First-principles data

formula & space group & system & method & surface energy [J/m2] \\
\hline
orthorhombic zirconium titanium silicide (ZrTiSi2) & Pmn21 & (110) facet, film 9.7 angstroms in thickness & DFT (PBEsol) & 2.1 \\